Q: What does HSE06 give for Rh on Si's site in 4H-SiC (P63mc) (4H polytype, charge -2, spin 3/2, on the hexagonal site of Si, about C3v symmetry, nucleus: C with 3 Si at 1.82 Å and 1 Rh at 2.09 Å, 2.09 Å from the atom with the most spin)?
A: The ¹³C isotropic hyperfine parameter a<sub>iso</sub> is 6.18 MHz, the dipolar ¹³C hyperfine coupling constant T (A∥ = a<sub>iso</sub> + 2T) is 3.49 MHz, the atomic spin population (Voronoi partitioning) is 0.157 electrons, the local s-channel spin population (PAW-sphere projection) is 0.004 electrons and the net p-electron spin within the atom's projector augmented-wave sphere is 0.057 electrons.

Task: estimate the HSE06 result for Pt<sub>C</sub> in C (Fd-3m) (charge +1, spin 1/2, about C3v symmetry, nucleus: C with 3 C at 1.50 Å and 1 Pt at 1.86 Å, with the most spin).
Answer: ¹³C isotropic hyperfine parameter a<sub>iso</sub> 58.4 MHz, dipolar ¹³C hyperfine coupling constant T (A∥ = a<sub>iso</sub> + 2T) 45.7 MHz, atomic spin population (Voronoi partitioning) 0.357 electrons, local s-channel spin population (PAW-sphere projection) 0.016 electrons and net p-electron spin within the atom's projector augmented-wave sphere 0.242 electrons

Q: What does PBEsol on HSE06 geometries give for C<sub>B</sub>–Mg<sub>B</sub> in hexagonal BN (at the measured lattice, charge +1, spin 1/2, about C1 symmetry, nucleus: C with 3 N at 1.31 to 1.40 Å, part of the defect, 4.02 Å from the atom with the most spin)?
A: The ¹³C isotropic hyperfine parameter a<sub>iso</sub> is -0.23 MHz, the dipolar ¹³C hyperfine coupling constant T (A∥ = a<sub>iso</sub> + 2T) is -0.42 MHz and the atomic spin population (Voronoi partitioning) is 0.000 electrons.

Task: estimate the DD-PBE0 on HSE06 geometries result for C on O's site next to In on Hf's site in monoclinic HfO2 (P21/c) (charge 0, spin 1/2, on the O site with 3 Hf at a mean 2.08 Å, about C1 symmetry, nucleus: C with 1 O at 1.45 Å, 1 In at 2.10 Å and 1 Hf at 2.24 Å, part of the defect and with the most spin).
Answer: ¹³C isotropic hyperfine parameter a<sub>iso</sub> 98.0 MHz, dipolar ¹³C hyperfine coupling constant T (A∥ = a<sub>iso</sub> + 2T) 67.4 MHz and atomic spin population (Voronoi partitioning) 0.750 electrons

Q: What does PBEsol on HSE06 geometries give for Al on Zr's site next to C on O's site in HfZrO4 (Pc) (polar orthorhombic phase, Hf and Zr in alternate (001) planes, charge 0, spin 1/2, on the O site with 1 Hf and 2 Zr at a mean 2.11 Å, about C1 symmetry, nucleus: C with 1 O at 1.48 Å, 1 Al at 1.94 Å and 1 Hf at 2.31 Å, part of the defect and with the most spin)?
A: The ¹³C isotropic hyperfine parameter a<sub>iso</sub> is 66.3 MHz, the dipolar ¹³C hyperfine coupling constant T (A∥ = a<sub>iso</sub> + 2T) is 62.1 MHz and the atomic spin population (Voronoi partitioning) is 0.698 electrons.

Q: What does HSE06 give for B on Al's site next to C on N's site in wurtzite AlN (P63mc) (charge +2, spin 1/2, about Cs symmetry, nucleus: C with 1 N at 1.53 Å, 1 B at 1.54 Å and 2 Al at 2.33 Å, part of the defect and with the most spin)?
A: The ¹³C isotropic hyperfine parameter a<sub>iso</sub> is 70.0 MHz, the dipolar ¹³C hyperfine coupling constant T (A∥ = a<sub>iso</sub> + 2T) is 59.4 MHz, the atomic spin population (Voronoi partitioning) is 0.630 electrons, the local s-channel spin population (PAW-sphere projection) is 0.021 electrons and the net p-electron spin within the atom's projector augmented-wave sphere is 0.325 electrons.